First-principles data

crystal & space group & case & method & remark & calculated band gap [eV] & measured \\
\hline
ZrPdSn & F-43m & - & MS2 & - & 0.47 & - \\
Cu2InGaO4 & P-3m1 & +2.4% biaxial strain in the (0001) plane & PBEsol+U & - & 0.52 & - \\
O5Ta2 & Cmmm & [001] axis strained by -2.4%, remaining dimensions unchanged & DFT-LDA & - & 1.88 & unstrained O5Ta2 (phase not stated): band gap 3.9 eV \\
Cd2HgS3 & P3m1 & +2% biaxial strain in the (0001) plane & PBEsol0 & - & 1.82 & - \\
Mo2N3V & P-6m2 & (11-20) plane strained biaxially by +0.8% & GGA-PBEsol & - & 0.00 & - \\
BaO6PbZr2 & Pmm2 & -1.6% [001] uniaxial strain & PBE0@PBE & - & 5.55 & - \\
O3SrTi & Amm2 & - & HSEsol & - & 3.37 & O3SrTi (perovskite): band gap 3.2 eV (n-type anode, band-gap light photon energy) \\
LiAlTe2 & R-3m & - & PBE+D3(BJ) & doubtful: the gap is so narrow that the bands may be crossed or inverted & 0.02 & - \\